DFT results

Y2In3N5 [R-3m], with the lattice vectors of Y2Sc3N5 by DFT-PBE => hole mass (harmonic mean over directions) 0.427 m_e